Simulation summary

When YRuSn$_2$ in No. 63 is calculated with DFT-r2SCAN, the g(E$_F$) is 0.38 per eV per atom.
When La$_2$Ir$_4$SnAs$_3$ in No. 115 is calculated with DFT-r2SCAN, the g(E$_F$) is 0.56 per eV per atom.
When Ca$_2$NiRhGe$_2$ in No. 115 is calculated with DFT-r2SCAN, the g(E$_F$) is 0.57 per eV per atom.
When Sc$_{12}$Ni$_5$Sb in No. 71 is calculated with DFT-r2SCAN, the g(E$_F$) is 0.78 per eV per atom.